N on O's site in amorphous Ga-Zn oxide (Ga:Zn = 2:1), at an O site originally bonded to Ga at 1.82 Å, Ga at 1.95 Å, Zn at 1.98 Å, Fermi level at the conduction band minimum, against ½N2 and ½O2 / DD-PBE0 (remark: a learned potential made the glass; not checked against measurements, and a related check on crystals missed; one site in one model) / E^f (q = +1) 5.93 eV / E^f (q = -1) 3.01 eV
adsorbed CHC(O)O on Ir(100) / RPBE//rev-vdW-DF2 (remark: the same calculation in rev-vdW-DF2 missed its lab check) / reaction energy to form it from the gases CH4, H2O and H2 3.38 eV
Si-terminated HfSi(210) (lattice constants b < c < a) with adsorbed CH2CH / rev-vdW-DF2 (remark: this method missed its lab check) / E_f (vs. CH4(g), H2(g)) 1.62 eV
Rh(CH2CHCHCH)Cp adsorbed on Rh(100) / r²SCAN+rVV10//rev-vdW-DF2 (remark: the same calculation in rev-vdW-DF2 missed its lab check; an adsorbate's ring lies on the surface, and has nearly left its metal) / formation energy (reference species: Rh(s), CH4(g), H2(g)) 7.73 eV